Simulation summary

With BEEF-vdW, we obtain for the (010) surface of AuCu4 (Immm) (3.5 Å film) (remark: doubtful) a workfunction of 4.69 eV.
Calculations on a Hf2CrN3(001) slab (Immm, No. 71) (thickness t = 9.2 Å) with PBEsol+SOC yield a workfunction of 3.59 eV.
As measured, ZrN (Fm-3m) has a work function of 3.9 eV. With r²SCAN+SOC, we obtain for a rock-salt zirconium mononitride(001) slab (Fm-3m, No. 225) (thickness t = 9.1 Å) a workfunction of 1.98 eV.
With DFT-PBEsol, we obtain for a (110) film of MnRhTe (film thickness ~11 Å, plane indexed on the ordered lattice, Fe replacing the outermost Mn atoms) a workfunction of 4.48 eV.
With BEEF-vdW, we obtain for the (11-20) surface of RuAgCu2 (P3m1) (4.0 Å film) a workfunction of 4.56 eV.
With DFT-HSE06, we obtain for a MnRhCoGa(110) slab (F-43m, No. 216) (thickness t = 8.2 Å) (remark: doubtful) a workfunction of 4.52 eV.
Calculations on the (110) surface of NbNi2Al (P4/mmm) (17.6 Å film) with DFT-PBEsol yield a workfunction of 4.46 eV.
Calculations on a sheet of Hf2Zr2S5Te3 (Pm) (3 layers) with SCAN+rVV10 (remark: doubtful) yield a workfunction of 5.15 eV.
Calculations on a (0001) film of Ti4In3 (thickness ≈ 12 Å, indexed as {0001} in the underlying hexagonal cell, Mg substituted for the outermost In) with DFT-PBEsol yield a workfunction of 4.18 eV.
With DFT-PBEsol, we obtain for a (10-10) film of GdPdSb (thickness ≈ 8 Å, Ni substituted for the outermost Pd) a workfunction of 4.46 eV.
Calculations on a Sr2CaZn9(100) slab (C2/m, No. 12) (thickness t = 9.0 Å) with r²SCAN+SOC yield a workfunction of 2.94 eV.
Calculations on a (100) film of SrMnSi (film thickness ~10 Å, plane indexed on the ordered lattice, La replacing the outermost Sr atoms) with DFT-r2SCAN (remark: doubtful) yield a workfunction of 3.02 eV.
Calculations on an Ag4Al5(100) slab (I4/mmm, No. 139) (thickness t = 4.3 Å) with DFT (LDA) yield a workfunction of 4.48 eV.
Calculations on a CaCu2Ge(10-10) slab (P6_3/mmc, No. 194) (thickness t = 3.6 Å) with HSEsol (remark: doubtful) yield a workfunction of 3.21 eV.
Calculations on a TiTaWAl(110) slab (P4mm, No. 99) (thickness t = 6.9 Å) with r²SCAN+SOC yield a workfunction of 4.77 eV.
With DFT-PBEsol, we obtain for a TiBi4(001) slab (C2/c, No. 15) (thickness t = 9.0 Å) a workfunction of 4.17 eV.
Calculations on a Ti4Ru(10-10) slab (R-3m, No. 166) (thickness t = 8.9 Å) with HSE03 yield a workfunction of 3.39 eV.
Calculations on a TaNbNi(100) slab (Fddd, No. 70) (thickness t = 6.3 Å) with DFT-HSE06 yield a workfunction of 4.31 eV.
Calculations on a sheet of PdNb2S4Se2 (C2/m) (1 layer) with DFT (LDA) yield a workfunction of 5.57 eV.
Calculations on the (0001) surface of TiPt2Al4 (R-3m) (13.8 Å film) with DFT-r2SCAN yield a workfunction of 4.33 eV.
Calculations on a (100) film of Co2PtSi2 (≈13-Å-thick layer, indices in the ordered crystal's lattice basis) with DFT-r2SCAN yield a workfunction of 4.86 eV.
Calculations on a CaAg3Ga3(010) slab (P2_1/m, No. 11) (thickness t = 8.7 Å) with DFT-HSE06 yield a workfunction of 3.82 eV.
With DFT-r2SCAN, we obtain for a RuCoCuAl(110) slab (F-43m, No. 216) (thickness t = 8.2 Å) a workfunction of 4.57 eV.
With HSE12s, we obtain for an Au2AgZn4(0001) slab (R-3m, No. 166) (thickness t = 13.8 Å) (remark: doubtful) a workfunction of 4.06 eV.
Calculations on a Nb4AgSnC2(11-20) slab (P-6m2, No. 187) (thickness t = 4.8 Å) with r²SCAN+D3(BJ) yield a workfunction of 3.95 eV.
Calculations on a (010) film of Mn2Rh3Ge (film thickness ~13 Å, plane indexed on the ordered lattice, Re replacing the outermost Mn atoms) with HSEsol (remark: doubtful: the result may owe much to the strain of another method's geometry) yield a workfunction of 5.10 eV.
Calculations on the (100) surface of CoNiCu (P4/nmm) (6.2 Å film) with SCAN+rVV10 yield a workfunction of 4.58 eV.
With DFT-PBEsol, we obtain for the (100) surface of Hf6FeNi (I4/mmm) (8.9 Å film) a workfunction of 3.89 eV.
With MS-B86bl, we obtain for the (100) surface of TiVN (P21/c) (10.0 Å film) a workfunction of 2.96 eV.
Calculations on the (101) surface of Sc3GeN (P4/mbm) (7.1 Å film) with DFT-PBEsol yield a workfunction of 3.03 eV.
Calculations on a NbCu2(11-20) slab (P6/mmm, No. 191) (thickness t = 8.5 Å) with HSE12s+SOC yield a workfunction of 4.70 eV.
With HSE12, we obtain for a (0001) film of Ni2Sn3 (thickness ≈ 11 Å, Au substituted for the outermost Ni) a workfunction of 4.20 eV.